crystal  system  method  remark  quadrupole interaction constant eQV_zz/h for zirconium-91 [MHz]  Voronoi spin population of the atom [electrons]
m-zirconia  tantalum at the zirconium position neighboring calcium at the zirconium position (Ta_{Zr}–Ca_{Zr}), charge 0, spin 1/2, about C1 symmetry, nucleus: Zr with 7 O at 2.04 to 2.27 Å, 2.13 Å from the atom with the most spin  r2SCAN on HSE06 geometries  this charge is never the stable one  -12.5  -0.016